Simulation summary

ordered MgAl0.5Ga0.5AsO (Pc, no. 7) / DFT-r2SCAN / static dielectric constant 12
intermetallic Mn5Rh (P-62m, no. 189) / DFT-PBEsol / formation energy -0.1 eV per atom
ordered Cd0.75Zn0.25S0.5Te0.5 (P3m1, no. 156), under 6 GPa / DFT-HSE06 (remark: without LO-TO splitting) / highest zone-center phonon frequency 341 cm⁻¹
ordered Sn0.4Ge0.6S0.4Te0.6 (Cm, no. 8), -0.5% [100] uniaxial strain / DFT-HSE06 / volume 27 Å³ per atom